Q: What does r2SCAN+SOC give for a (11$\bar{2}$0) slab of InSbSn [R3m, no. 160] (6.3 Å film)?
A: The near-Fermi-level density of states (DOS, window half-width ≈ 0.2 eV) is 0.162 states/eV per atom.

Q: What does DFT-PBEsol give for the (110) surface of CeAgCd2 [Fm-3m] (5.0 Å film)?
A: The spin polarisation near the Fermi level is 78.06 % and the largest atomic spin magnetic moment is 0.966 μB.